Computed values

1. Y3InN [Pm-3m]: MACE-MPA-0 (machine-learned potential) polycrystalline shear modulus in the Voigt-Reuss-Hill approximation 58.07 GPa, E_Hill 141.6 GPa, elastic modulus C11 150.2 GPa, elastic modulus C12 50.77 GPa, elastic modulus C44 64.40 GPa, Poisson's ratio (Voigt–Reuss–Hill average) 0.219
2. Cu2HfSTe2 [C2/m]: PET-OMat-S (machine-learned potential) polycrystalline shear modulus in the Voigt-Reuss-Hill approximation 22.64 GPa, E_Hill 58.10 GPa, Poisson's ratio (Voigt–Reuss–Hill average) 0.283, polycrystalline P-wave velocity 3.269 km s⁻¹, aggregate shear-wave velocity V_S 1.798 km s⁻¹, Debye temperature from elastic wave velocities 208.5 K
3. GaAl3N4 [I-42m]: PET-OMAD-S (machine-learned potential) polycrystalline shear modulus in the Voigt-Reuss-Hill approximation 110.5 GPa, E_Hill 278.0 GPa, elastic modulus C11 277.9 GPa, elastic modulus C12 147.7 GPa, elastic modulus C13 148.0 GPa, elastic modulus C33 278.7 GPa
4. ordered Sn₀.₃₇₅Si₀.₆₂₅ [I-42m]: SevenNet-0 (machine-learned potential) polycrystalline shear modulus in the Voigt-Reuss-Hill approximation 21.92 GPa, E_Hill 58.64 GPa, elastic modulus C11 84.08 GPa, elastic modulus C12 48.73 GPa, elastic modulus C13 48.76 GPa, elastic modulus C33 80.91 GPa
5. CdGa₄Sb₄Se [R3m]: PET-OMAD-S (machine-learned potential) polycrystalline shear modulus in the Voigt-Reuss-Hill approximation 23.80 GPa, E_Hill 61.29 GPa, elastic modulus C11 85.09 GPa, elastic modulus C12 32.12 GPa, elastic modulus C13 26.41 GPa, elastic modulus C33 92.90 GPa
6. AlScIn₂N₄ (aluminum scandium indium nitride) [Cmmm]: GGA-PBEsol polycrystalline shear modulus in the Voigt-Reuss-Hill approximation 116.8 GPa, E_Hill 293.8 GPa, Poisson's ratio (Voigt–Reuss–Hill average) 0.258, polycrystalline P-wave velocity 7.361 km s⁻¹, aggregate shear-wave velocity V_S 4.207 km s⁻¹
7. Zn₄SnSiO₈ [I-4]: GGA-PBEsol polycrystalline shear modulus in the Voigt-Reuss-Hill approximation 31.24 GPa, E_Hill 86.02 GPa, highest Γ-point phonon frequency of the simulation cell 844.9 cm^-1, Poisson's ratio (Voigt–Reuss–Hill average) 0.377, polycrystalline P-wave velocity 5.526 km s⁻¹, aggregate shear-wave velocity V_S 2.459 km s⁻¹
8. V₂CSi [Pmn2₁]: MACE-MPA-0 (machine-learned potential) polycrystalline shear modulus in the Voigt-Reuss-Hill approximation 73.24 GPa, E_Hill 192.5 GPa, Poisson's ratio (Voigt–Reuss–Hill average) 0.314, polycrystalline P-wave velocity 7.299 km s⁻¹, aggregate shear-wave velocity V_S 3.802 km s⁻¹, Debye temperature from elastic wave velocities 559.0 K